Computed values

Q: What does PBEsol give for KRbTiF4Cl2 (space group Cm, No. 8) (remark: doubtful)?
A: The conduction-band effective mass is 9.12 m0.

Task: estimate the rVV10 result for AsFCl2 (space group Cm, No. 8).
Answer: conduction-band effective mass 0.92 m0